Computed values

orthorhombic AlGaSe₃ (space group Cmc2₁)
functional: rev-vdW-DF2
formation energy: -0.71 eV per atom

rhombohedral Hg₃CdSrBa (space group R3m)
functional: rMS-RPBEl
remark: doubtful: it includes the strain energy of another functional's geometry
formation energy: -0.42 eV per atom